First-principles data

When Co3Ni3Sn4TeS3 (space group No. 8) is calculated with DFT (PBEsol), the electronic density of states near the Fermi level (within about 0.4 eV) is 0.658 states/eV per atom.
We ran DFT (PBEsol) on the (100) surface of Li2Au5 (space group C2/m) (9.4 Å film) and found that its average nearest-neighbour interatomic distance is 2.721 Å, its slab thickness d between the centres of the outermost atoms is 8.259 Å and its shortest interatomic distance is 2.676 Å.